pyrrole adsorbed on amorphous SiO2 with 4.1 OH per nm², adsorbed without dissociation, 0.69/nm² by r2SCAN+rVV10 (remark: one small patch, and a learned potential made the glass; the surface is metastable, as it has a lower form) -> minimum non-bonding separation of adsorbate C from surface H 2.11 Å